DFT results

Q: What does HSE06 (partly with r2SCAN force constants) + T-matrix and Boltzmann transport give for carbon-site sulfur in 4H-SiC (4H polytype, hexagonal (h) C site, charge +2, no free-carrier scattering, averaged over directions) (remark: the same calculation in r2SCAN missed its lab check on dopants that give free carriers; the defect's scattering is probably a little low)?
A: The lattice thermal conductivity at 300 K (1e17 defects/cm³) is 471 W/(m K), the lattice thermal conductivity at 300 K (1e18 defects/cm³) is 466 W/(m K), the lattice thermal conductivity at 300 K (1e19 defects/cm³) is 429 W/(m K), the lattice thermal conductivity at 300 K (1e20 defects/cm³) is 303 W/(m K) and the lattice thermal conductivity at 300 K (1e21 defects/cm³) is 153 W/(m K).